Simulation summary

r2SCAN+U run on Ca₂YWO₆ in P2₁/c finished: nearest neighbours (W–O) = 1.92 Å, nearest neighbours (Y–O) = 2.22 Å, nearest neighbours (Ca–O) = 2.31 Å
r2SCAN+rVV10 run on Lu₂SnAt₂ in R-3m finished: volume = 34.8 Å³ per atom